Calculated properties

## cubic Y2O3, complex formed by nitrogen substituting for oxygen and silicon substituting for yttrium, charge -1, spin 1/2, on the Y site with 6 O at a mean 2.28 Å, about C1 symmetry, nucleus: Y with 6 O at 2.19 to 2.62 Å, with the most spin
r2SCAN on HSE06 geometries results
remark: hardly checked against measurements for such a metal; this charge is never the stable one; the orbital term is left out, and may be large; the isotropic part lacks core polarization
isotropic ⁸⁹Y hyperfine coupling a: -79.6 MHz
axial ⁸⁹Y hyperfine coupling b (A∥ = a + 2b): -4.55 MHz